Calculated properties

| compound | symmetry | method | remark | ΔE_f [eV atom⁻¹] |
|---|---|---|---|---|
| PbPtS3Se | C2/m | DFT (r2SCAN) | - | -0.31 |
| AgCdCuSe4Sn | I-4 | DFT (PBEsol) | - | -0.32 |
| Sc6Al2CO | Fm-3m | DFT (r2SCAN) | - | -1.20 |
| HfN6Ti4Zr | P3m1 | optB88-vdW | doubtful: it includes the strain energy of another functional's geometry | -1.92 |